DFT results

Formula  Space group  Theory  Remark  Mixing enthalpy with respect to R-3m Ba3Nb2O8 and R-3m Sr3Nb2O8 [meV atom⁻¹]
rhombohedral Nb2Sr2BaO8  R3m, No. 160  MS2  doubtful: it includes the strain energy of another functional's geometry  15.88